First-principles data

Within r²SCAN+rVV10, the etch step (*O)SiF3 + HF(g) + iPrOH(g) → *OH + CH3(CH(CH3)(OH))(g) + SiF4(g) (HF breaking the last Si-O back bond, with iPrOH as the proton's relay; once the site has reacted with 2 HF) on OH-terminated amorphous SiO₂ (4.1 OH nm⁻²) (at the Si that starts bonded to F at 1.56, F at 1.57, F at 1.57 and O at 1.60 Å, whose 1.60 Å bond breaks, 1.45 nm² cell) (remark: not checked against measurements; one patch of a glass that a learned potential made; one site of one small amorphous model; the surface is metastable, as it has a lower form) is found to have a combined adsorption energy E_ads of both molecules in the pre-reaction complex (negative if favourable) of -1.43 eV, an E(separated products) − E(separated reactants) of -0.20 eV, a ΔE_rxn from isolated reactants to adsorbed products (before desorption) of -0.82 eV and a desorption energy E_des of both gas-phase products of 0.62 eV.